Formula & Space group & Method & Result \\
\hline
Sc$_3$V$_{15}$C$_{13}$ & P2/m & r²SCAN & density ρ 5.29 g cm⁻³; energy above the convex hull of competing phases 87 meV/atom; cohesive energy 6.40 eV/atom; DOS at E$_F$ 0.52 per eV per atom \\
LaAc$_4$Ni$_2$Pd$_2$In & P2/m & r²SCAN & density ρ 9.01 g cm⁻³; cohesive energy 4.29 eV/atom; DOS at E$_F$ 0.747 per eV per atom \\